DFT results

structurally distorted (100)-oriented cubic TaN with a bare surface, surface Ta atom (bonded to 5 N, and to Si of the adsorbate; 0.5 Å below the adsorbate-free surface's top heavy atom) beside reacted SiI4 (split into I2Si (on Ta) and 2 × I (on Ta)), surface coverage 0.65 nm⁻²; r2SCAN ΔSCF on r2SCAN+rVV10 geometries (remark: its lab check passed, but had no case like this; the thin slab distorts; the surface is metastable, as it has a lower form; the slab is probably too thin, so it may be 0.4 eV off; other products may be lower); tantalum 4f7/2 core-electron binding energy shift (ΔCEBE) from the same level in the substrate: -0.44 eV; initial-state contribution to the Ta 4f7/2 core-level shift relative to the substrate peak: -0.53 eV; final-state contribution to the Ta 4f7/2 core-level shift relative to the substrate peak: 0.09 eV